Calculated properties

Ti<sub>3</sub>Ni<sub>3</sub>PtSb<sub>4</sub> [Cm]
functional: DFT (PBEsol)
computed min. direct gap: 0.904 eV

Ba<sub>3</sub>Mg<sub>2</sub>Cu<sub>2</sub>Bi<sub>4</sub> [P-3m1], +1% (0001) biaxial strain
functional: B1WC
remark: doubtful: the run may have ended in a false, metastable or unconverged electronic or spin state
computed min. direct gap: 0.253 eV

LiC2O2 [C2/m]
functional: HSE06 hybrid DFT
computed min. direct gap: 4.102 eV

KTlCa<sub>2</sub>Br<sub>6</sub> [R3]
functional: r2SCAN meta-GGA
computed min. direct gap: 4.502 eV

ZnSiPSb [Cc]
functional: HSE06 hybrid DFT
computed min. direct gap: 1.481 eV
direction-averaged hole mass m<sub>h</sub> (harmonic mean): 0.207 m0

Ag<sub>2</sub>ZnSc<sub>2</sub>S<sub>5</sub> [Cm]
functional: GW (G0W0@r2SCAN)
computed min. direct gap: 2.845 eV

Hf<sub>3</sub>Sn<sub>2</sub>S<sub>3</sub>Se<sub>7</sub> [P3m1]
functional: M06-HF
computed min. direct gap: 6.202 eV

chalcopyrite AgGaSe<sub>2</sub>, under +1.12% shear between [001] and [110]
functional: r2SCAN50
computed min. direct gap: 3.884 eV
median optical transition energy: 8.483 eV
lab value: unstrained AgGaSe2 (chalcopyrite, I-42d): band gap = 1.8 eV (298 K)